1. alpha-Al<sub>2</sub>O<sub>3</sub> (No. 167), Ni interstitial (Ni<sub>i</sub>), charge +3, spin 1/2, about Ci symmetry, nucleus: O with 4 Al at 1.89 to 2.09 Å and 1 Ni at 1.98 Å, 1.98 Å from the atom with the most spin, mean of 2 alike: DD-PBE0 on HSE06 geometries isotropic ¹⁷O hyperfine constant A<sub>iso</sub> -51.0 MHz, ¹⁷O anisotropic HFCC A<sub>aniso</sub> (A∥ = A<sub>iso</sub> + 2A_aniso) -19.3 MHz, ¹⁷O C<sub>Q</sub> 2.37 MHz, N↑ − N↓ in the atom's Voronoi cell 0.101 electrons
2. monoclinic HfO<sub>2</sub> (No. 14), defect pair of substitutional Sc on the Hf site and substitutional N on the O site (ScHf–NO), charge -1, spin 1/2, on the O site with 4 Hf at a mean 2.20 Å, about C1 symmetry, nucleus: O with 2 Hf at 2.04 to 2.10 Å and 1 Sc at 2.07 Å, 2.63 Å from the atom with the most spin, mean of 2 alike: r2SCAN on HSE06 geometries (remark: this charge is never the stable one; in a test radical the isotropic part was over 25% off the all-electron value) isotropic ¹⁷O hyperfine constant A<sub>iso</sub> -15.6 MHz, ¹⁷O anisotropic HFCC A<sub>aniso</sub> (A∥ = A<sub>iso</sub> + 2A_aniso) -6.89 MHz